Task: estimate the DFT (r2SCAN) result for a single oxygen vacancy flanked by 2 N that substitute for 2 O, near the interface of amorphous La₂O₃ on amorphous SiO₂ (a-La₂O₃ side of interface 1, d = 0.5 Å) (remark: one site in one model; a metastable level in HSE06; the same calculation in HSE06 missed its lab check).
Answer: E(+1/0) − E_V, with E_V of amorphous La₂O₃ 0.38 eV